Computed values

alpha-Ti₃AlC₂(101̄1) slab / r²SCAN+rVV10 / surface energy 2.57 J/m2
ordered Cd₀.₅Zn₀.₅Te(001) slab (P4̄m2, No. 115) / r²SCAN+rVV10 / surface energy 0.47 J/m2